Computed values

RhNi4 (space group I4/mmm) was studied in HSE12s, where its density of states within about 0.2 eV of the Fermi energy equals 0.388 states/eV per atom, its spin polarisation of the electronic states near the Fermi level equals -44.62 % and its maximum atom-resolved spin moment equals 1.298 μ_B. La4SSe5 (space group Immm) was studied in DFT-HSE06, where its theoretical minimum direct band gap equals 1.476 eV. GeSi5C2 (space group Pm) was studied in DFT-PBEsol, where its a-axis lattice constant equals 4.958 Å, its lattice parameter b equals 3.166 Å, its unit-cell parameter c equals 7.491 Å, its mass density equals 3.348 g cm⁻³, its mean NN distance equals 1.957 Å and its ∠(a, c) of the conventional cell equals 90.08 deg. Y3RuPb3Ge2 (space group P-62m) was studied in DFT-PBEsol, where its ΔH_f equals -0.47 eV atom⁻¹.